Computed values

When NbWMo2S8 (P-6m2) is calculated with optB88-vdW, the incompressibility is 61 GPa.
We ran PET-OMat-S (machine-learned potential) on FeNiSi2 (P21) and found that its incompressibility is 206 GPa.
We ran PET-MAD-S 1.6 (machine-learned potential) on In$_{2}$B$_{3}$AlAs$_{6}$ (Cm) and found that its incompressibility is 82 GPa.
We ran DFT (PBE) on zinc-blende GaP (F-43m) and found that its incompressibility is 78 GPa. When it is measured, the bulk modulus is 91.43 GPa.
When In3Se2S (Cm) is calculated with PET-OMat-S+D3(BJ) (machine-learned potential), the incompressibility is 28 GPa.
When In$_{2}$Sc$_{6}$CN (Fm-3m) is calculated with DFT (PBE), the incompressibility is 102 GPa.
When SnSiO$_{4}$ (P2$_{1}$) is calculated with rigid-ion Morse (force field) (remark: doubtful: it relaxed to a cell whose proportions differ from the given one's by over 8%), the incompressibility is 23 GPa.
When GaAl4P4As (Cm) is calculated with DFT (PBE), the incompressibility is 78 GPa.